r2SCAN+rVV10 gives Cs2BeCo2Te4 (P42/nnm) a highest magnetic moment on any atom of 2.21 Bohr magnetons, a volume magnetization μ$_{0M}$ of 0.00 T and an E(lowest non-FM order) − E(FM) of -137 meV per magnetic atom.
GGA-PBE gives Zr$_{2}$TiPb (Fm-3m, no. 225) a highest magnetic moment on any atom of 1.25 Bohr magnetons, a volume magnetization μ$_{0M}$ of 0.25 T, a Fermi-level spin polarization magnitude of 22 % and an E(lowest non-FM order) − E(FM) of 90.8 meV per magnetic atom.
r²SCAN gives CaGd$_{2}$Se$_{4}$ (Fd-3m, no. 227) a highest magnetic moment on any atom of 6.99 Bohr magnetons, a volume magnetization μ$_{0M}$ of 0.00 T and an E(lowest non-FM order) − E(FM) of -2 meV per magnetic atom.
r2SCAN+rVV10 gives CsCrICl$_{2}$ (Cmcm, no. 63) a highest magnetic moment on any atom of 3.37 Bohr magnetons, a volume magnetization μ$_{0M}$ of 0.00 T and an E(lowest non-FM order) − E(FM) of -60 meV per magnetic atom.
r2SCAN+rVV10 gives SrEu(CO$_{3}$)$_{2}$ (R-3, no. 148) (remark: the magnetic order is undecided) a highest magnetic moment on any atom of 6.75 Bohr magnetons, a volume magnetization μ$_{0M}$ of 0.58 T and an E(lowest non-FM order) − E(FM) of 0.0 meV per magnetic atom.
r2SCAN+rVV10 predicts that K$_{2}$NaReH$_{6}$ (Fm-3m, no. 225) has a highest magnetic moment on any atom of 0.70 Bohr magnetons, a volume magnetization μ$_{0M}$ of 0.00 T and an E(lowest non-FM order) − E(FM) of -152 meV per magnetic atom.
r²SCAN predicts that NiF4 (C2/m) has a highest magnetic moment on any atom of 1.07 Bohr magnetons, a volume magnetization μ$_{0M}$ of 0.21 T, a Fermi-level spin polarization magnitude of 100 % and an E(lowest non-FM order) − E(FM) of 1 meV per magnetic atom.
r²SCAN gives LiBi$_{2}$OsO$_{6}$ (P2$_{1}$/c, no. 14) a highest magnetic moment on any atom of 1.29 Bohr magnetons, a volume magnetization μ$_{0M}$ of 0.00 T and an E(lowest non-FM order) − E(FM) of -61 meV per magnetic atom.
r2SCAN+U gives MnReI2Cl4 (C2) a highest magnetic moment on any atom of 4.50 Bohr magnetons, a volume magnetization μ$_{0M}$ of 0.00 T and an E(lowest non-FM order) − E(FM) of -11 meV per magnetic atom.
r2SCAN+U gives Ba$_{2}$MnTcO$_{6}$ (P-6m2, no. 187) a highest magnetic moment on any atom of 2.52 Bohr magnetons, a volume magnetization μ$_{0M}$ of 0.00 T and an E(lowest non-FM order) − E(FM) of -70 meV per magnetic atom.
r²SCAN gives Mn$_{2}$(NH$_{3}$)S$_{2}$ (P2$_{1}$/m, no. 11) a highest magnetic moment on any atom of 3.95 Bohr magnetons, a volume magnetization μ$_{0M}$ of 0.00 T and an E(lowest non-FM order) − E(FM) of -254 meV per magnetic atom.
r2SCAN+U gives ditungsten pentoxide (W$_{2}$O$_{5}$) (C2/c, no. 15) a highest magnetic moment on any atom of 0.36 Bohr magnetons, a volume magnetization μ$_{0M}$ of 0.00 T and an E(lowest non-FM order) − E(FM) of -11.2 meV per magnetic atom.
In experiments on Fe2O3 (maghemite), the saturation magnetisation is 0.54 T. In experiments on Fe2O3 (α, corundum, R-3c), the ordered moment is 5 μB (for Fe). r2SCAN+U gives iron sesquioxide (Fe$_{2}$O$_{3}$) (Cc, no. 9) a highest magnetic moment on any atom of 3.66 Bohr magnetons, a volume magnetization μ$_{0M}$ of 0.00 T and an E(lowest non-FM order) − E(FM) of -315 meV per magnetic atom.
r2SCAN+U predicts that KNiCoF$_{6}$ (P2/m, no. 10) has a highest magnetic moment on any atom of 3.09 Bohr magnetons, a volume magnetization μ$_{0M}$ of 0.00 T and an E(lowest non-FM order) − E(FM) of -133 meV per magnetic atom.
r2SCAN+U+rVV10 predicts that MnTi$_{2}$Cl$_{6}$ (C2/m, no. 12) has a highest magnetic moment on any atom of 4.49 Bohr magnetons and a volume magnetization μ$_{0M}$ of 0.00 T.
r²SCAN predicts that RbRuOF4 (P4/mmm) has a highest magnetic moment on any atom of 1.29 Bohr magnetons, a volume magnetization μ$_{0M}$ of 0.00 T and an E(lowest non-FM order) − E(FM) of -262 meV per magnetic atom.